First-principles data

We ran r2SCAN + T-matrix on the antimony monovacancy (V_Sb) in AlSb [F-43m] (q = +3) (remark: not checked against measurements; the defect's scattering is probably a little low; a charged defect's resonance can depend on the cell's size; a lower structure may have been missed; this charge state may not be the stable one) and found that its lowest frequency of resonant phonon scattering, identified from phase shifts, sharp or broad is 3.6 THz. We ran PBEsol ΔSCF on r2SCAN geometries on the Hf–Al complex (HfY–AlY) in cubic Y2O3 [Ia-3] (charge -1, on the Y site with 6 O at 2.25 to 2.33 Å and the Y site with 6 O at 2.28 Å, atom: Hf with 6 O at 1.97 to 2.21 Å, part of the defect) (remark: such values missed their lab check, which had only other elements; the frozen core may make Hf's shifts 10 to 20% too large) and found that its Hf 4f binding energy minus that of hafnium substituting for yttrium in charge state +1 is -1.04 eV.